First-principles data

Formula & Space group & Case & Theory & Remark & Substitution energy E$_{sub}$ [eV] \\
\hline
GaAl$_5$As$_6$ & Pmm2, orthorhombic & point defect $\mathrm{P_{As}}$ (site 1 of 4), 1 of 12 replaced & PET-OMAD-S (machine-learned potential) & - & -0.23 \\
CaPtSi$_3$ & I4mm, tetragonal & point defect $\mathrm{Ba_{Ca}}$, 1 of 5 replaced & rev-vdW-DF2 & doubtful: it includes the strain energy of another functional's geometry & 0.15 \\
LaAu & Cmcm, orthorhombic & point defect $\mathrm{Cu_{Au}}$, doped at 1 in 12, biaxially strained by -0.5% in the (001) plane & DFT (PBEsol) & - & 1.40 \\
Mo$_2$STe$_3$ & P3m1, trigonal & point defect $\mathrm{Sb_{S}}$, 1 of 4 replaced & DFT-LDA & - & 1.98 \\
InGa$_2$Al$_3$N$_6$ & P1, triclinic & point defect $\mathrm{Si_{Ga}}$ (site 2 of 2), 1 of 4 replaced & LAK & doubtful: it includes the strain energy of another functional's geometry & 0.63 \\
InGa$_2$N$_3$ & P3m1, trigonal & point defect $\mathrm{Mn_{Ga}}$ (site 1 of 4), 1 of 12 replaced & DFT (PBEsol) & - & 1.69 \\
SbNbS$_4$ & P$\bar{6}$m2, hexagonal & point defect $\mathrm{Ti_{Nb}}$, 1 of 4 replaced & PBE+D3(BJ) & - & -0.15 \\
Al$_3$As$_2$Sb & Imm2, orthorhombic & point defect $\mathrm{Si_{Sb}}$, 1 of 5 replaced & DFT (PBEsol) & - & 1.15 \\